PBE gives PdPtSbBi (P3m1) (+5.4% shear strain between [11-20] and [0001]) a density of states within about 0.2 eV of the Fermi energy of 0.552 states/eV per atom, a Fermi velocity averaged over the Fermi surface of 6.940 10⁵ m/s, a strain-induced change in total energy of 5.962 meV/atom and a stress in shear of 1.543 GPa.

PBE predicts that Lu2GaAlO6 (Cm) (remark: doubtful) has a hole effective mass (harmonic mean over directions) of 1.397 m₀.

HSE06 gives beta-F2Pb a calculated electronic band gap of 5.6 eV. In experiments on it, the band gap is 5.0 eV (CaF2 type, approximate).

MACE-MPA-0+D3(BJ) (machine-learned potential) predicts that HfZrS3Se (P3m1) (+3.6% biaxial strain in the (0001) plane) has a strain-induced change in total energy of 26.13 meV/atom and an average in-plane normal stress (+ tensile, − compressive) of 4.781 GPa.

MACE-MPA-0 (machine-learned potential) predicts that H2CuSiO4 (Pm) has a ΔHf of -1.6 eV atom⁻¹. Experiment gives H2CuSiO4 (dioptase, R-3) a formation enthalpy of -324.8 kcal/mol.

MACE-MPA-0 (machine-learned potential) gives Co2Mn3NiPb6 (Cmmm) an average volume per atom of 21 Å^3/atom.

HSE06@PBE gives HgS6Zn5 (P3m1) a calculated electronic band gap of 2.0 eV.

PBE predicts that HfN5Zr4 (R-3m) (under uniaxial strain of +3% in the [0001] direction) has a mean transverse strain ε_trans of -0.843 %.

PBE predicts that AgSbSn8 (C222) has an average volume per atom of 29 Å^3/atom.

PET-OMAD-S (machine-learned potential) predicts that C2NbTa (P4/mmm) (remark: without LO-TO splitting) has a highest Γ-point phonon frequency of 606 cm^-1.

PET-OMat-S (machine-learned potential) predicts that C2Ge2PbSi3 (P3m1) has a B0 of 87 GPa.

PBEsol predicts that Al3Cu2In (Fmm2) (+0.75% shear, axes [001] and [010]) has a density of states within about 0.2 eV of the Fermi energy of 0.349 states/eV per atom, a strain-induced change in total energy of 0.154 meV/atom and a stress in shear of 0.391 GPa.

PBEsol predicts that CMoNTi (Cm) (-3.6% isotropic strain within the (001) plane) has a longest C–X distance (X = first-shell neighbor) of 2.113 Å and an out-of-plane strain normal to (001) of 2.085 %.

rSCAN predicts that Mn (Fm-3m) (at a pressure of 8 GPa) (remark: doubtful) has a density of states within about 0.2 eV of the Fermi energy of 1.346 states/eV per atom and a Fermi velocity averaged over the Fermi surface of 4.244 10⁵ m/s.

LDA predicts that O6RuSnSr2 (I4/m) (remark: doubtful: it includes the strain energy of another functional's geometry) has a ΔHf of -2.4 eV atom⁻¹.

Stillinger-Weber (force field) predicts that Cd7S6Se (R3m) (remark: without LO-TO splitting) has a highest Γ-point phonon frequency of 380 cm^-1.